r²SCAN+U run on MnTaO5 (manganese tantalum oxide) (space group #62) finished: b-axis hole mass m_h,b = 2.4 m0, hole effective mass along [100] = 6.1 m0, effective mass of holes in the c direction = 12 m0
r2SCAN run on Y4Fe4Ga (space group C2/m) finished: closest Fe–Fe contact distance = 2.35 Å, minimum iron–gallium bond distance d_min = 2.54 Å, minimum yttrium–iron bond distance d_min = 2.95 Å
HSE06 run on Na3Ca3IO8 (space group #166) finished: calculated band-gap energy = 2.57 eV
r2SCAN run on holmium pentaphosphide (space group #11) finished: B_0 = 72 GPa
r2SCAN run on europium (space group #67) finished: g(E_F) = 0.62 per eV per atom
r²SCAN+rVV10 run on CsSCN (space group Pnma) finished: m_e* = 1.00 m0
r²SCAN+rVV10 run on ZnGe2F6 (space group #15) finished: electron effective mass m_e* at 14° from a = 1.2 m0, m_e* along b = 3.3 m0, conduction-band effective mass at 14° from the normal to the (001) plane = 3.6 m0
r2SCAN run on Sc-Hf-In compound ScHf2In3 (space group #123) finished: density of states at the Fermi energy including spin-orbit interaction = 0.51 per eV per atom
r²SCAN + spin-orbit coupling run on Cs2Hg3I8·H2O (space group #8) finished: spin-splitting energy ΔE (VB) = 0.00 meV, valence-band spin-splitting coefficient α = 0.06 eV Å, conduction-band spin splitting = 15 meV, k-linear conduction-band spin-splitting coefficient = 0.31 eV Å
r2SCAN run on CuSn2 (space group Pnma) finished: color coordinate L* = 92, CIELAB red-green coordinate a* = -1, color parameter b* = 2, C* = 2
r2SCAN run on Nb2Ru3Ir3 (space group Pmmm) finished: density of states at the Fermi energy including spin-orbit interaction = 0.80 per eV per atom, cohesion energy calculated with SO coupling = 6.73 eV/atom
r2SCAN run on Ti-W-Ir compound TiW2Ir9 (space group #123) finished: plasma frequency = 5.03 eV, Fermi-surface rms average of v_F = 6.07 ×10⁵ m/s, ρλ = 12.5 ×10⁻¹⁶ Ω m², smallest intraband plasma frequency = 4.45 eV, ω_p,max = 5.30 eV, best-axis ρλ = 11.4 ×10⁻¹⁶ Ω m²
r2SCAN run on La-Mg-Ni compound LaMg2Ni9 (space group #166) finished: imaginary dielectric function ε_2 (interband only) at 3 eV = 10, imaginary dielectric function ε_2 (interband only) at 5 eV = 8.5
r2SCAN run on Ir-Ga compound Ir3Ga (space group #139) finished: average Bader volume per Ir atom = 15.6 Å³, average Bader volume per Ga atom = 9.7 Å³
r2SCAN run on Mg-Ir-Pt compound Mg6IrPt2 (space group #164) finished: width of the hyperbolic frequency range = 0.00 eV, mean interband ε″ (800–2500 nm) = 41
r²SCAN+U run on pyrochlore Tm2Mn2O7 finished: C11 = 387 GPa, C12 = 132 GPa, C44 = 129 GPa